Simulation summary

Fe3Co6Ni2Pd4 in Cm was studied in r2SCAN (remark: doubtful: it includes the strain energy of another functional's geometry), where its energy of mixing from FeCo2Ni2 and FeCo2Pd2 in the R3m structure equals 23.17 meV/atom.